When solid Zr(C14H20NSi2)(NMe2) (C14H20NSi2 has SMILES C[Si](C)([N-][Si](C)(C)[c-]1cccc1)[c-]1cccc1) (molecular solid crystallizing in P21/c, primitive cell containing 4 formula units) is calculated with rev-vdW-DF2, the density is 1.428 g/cc and the lattice repeat distance along the unique axis is 26.887 Å.

When monoclinic (P21/c) Hf0.5Zr0.5O2 with Al on 6.25% of the cation sites, Y on 6.25% of the cation sites and compensating vacancies on 3.12% of the O sites (stress-free, one quasi-random Hf14Zr14Al2Y2O62 cell) is calculated with r2SCAN+rVV10, the density is 7.474 g/cc and the ω_eff of the polar phonons is 342 cm⁻¹.

When t-phase (P42/nmc) Hf0.5Zr0.5O2 with La and Ge dopants on 12.5% and 6.25% of the cation sites and compensating vacancies on 3.12% of the O sublattice (zero stress, one Hf13Zr13La4Ge2O62 special quasirandom structure (SQS)) is calculated with r2SCAN+rVV10 (remark: the tetragonal cell is distorted, and is tetragonal only on average; the atoms moved further after the cell was relaxed, which leaves some stress), the density is 7.821 g/cc and the ω_eff of the polar phonons is 263 cm⁻¹.

We ran rev-vdW-DF2 on SnBr4(s) (molecular solid crystallizing in P21/c, primitive cell containing 4 formula units) and found that its density is 4.021 g/cc, its lattice repeat distance along the unique axis is 6.934 Å and its lowest Γ-point optical phonon wavenumber is 21 cm⁻¹.

We ran r2SCAN+rVV10 on wurtzite GaN doped with Sc (50% of all cation sites), with the dopants filling adjacent c-planes in sequence (unstrained Ga24Sc24N48 supercell) and found that its density is 4.630 g/cc, its effective polar-mode frequency perpendicular to the c-axis is 531 cm⁻¹ and its effective polar phonon frequency parallel to c is 492 cm⁻¹.

We ran r²SCAN on W64B20N16, amorphous phase (non-spin-polarized DFT) (remark: not checked against measurements; a learned potential made the glass) and found that its density is 16.06 g/cc and its density of states at the Fermi level is 0.43 states/(eV atom).

We ran rev-vdW-DF2 on solid C9H21O3Sb (SMILES CC(C)[O][Sb]([O]C(C)C)[O]C(C)C) (molecular crystal, space group Pbca, 8 formula units per primitive cell) and found that its density is 1.569 g/cc, its shortest cell axis length is 8.917 Å, its lattice constant along the cell axis of intermediate length is 15.253 Å and its maximum lattice parameter, max(a, b, c) is 18.607 Å.

When monoclinic P21/c ZrO2 doped with 37.5% Sn on the cation sites (zero stress, one Zr20Sn12O64 special quasirandom structure (SQS)) is calculated with r2SCAN+rVV10 (remark: the monoclinic phase is strongly distorted), the density is 6.265 g/cc and the ω_eff of the polar phonons is 310 cm⁻¹.

We ran r2SCAN+rVV10 on tetragonal Hf0.5Zr0.5O2 in P42/nmc with Ge at 3.12% of the cation sites and uncompensated O vacancies at 1.56% of the O sites (zero stress, one Zr16Hf15GeO63 special quasirandom structure (SQS)) (remark: the tetragonal cell is distorted, and is tetragonal only on average; the atoms moved further after the cell was relaxed, which leaves some stress) and found that its density is 8.142 g/cc and its ω_eff of the polar phonons is 239 cm⁻¹.

We ran GGA-PBEsol on a random distribution of O on the N sublattice of TiN (space group Fm-3m, No. 225) (N-site fraction 24%, overall site fraction 12.0/100) and found that its density is 5.50 g/cc and its volume dilatation referred to a perfect lattice of as many sites (uncertain by no less than 0.5 percentage points) is 0.9 %.

We ran r2SCAN+rVV10 on HfO2:Ti (Pca2₁, Ti on 12.5% of cation sites) ((111) film, -2% epitaxial strain, one Hf28Ti4O64 SQS supercell) and found that its density is 10.162 g/cc and its ω_eff of the polar phonons is 314 cm⁻¹.

We ran rev-vdW-DF2 on solid Hf(C8H11)2Cl2 (C8H11 has SMILES Cc1c[c-](C)cc1C) (molecular crystal, space group C2/c, Z = 2 in the primitive cell, hypothetical structure based on the Zr analogue) and found that its density is 2.010 g/cc and its lattice repeat distance along the unique axis is 6.632 Å.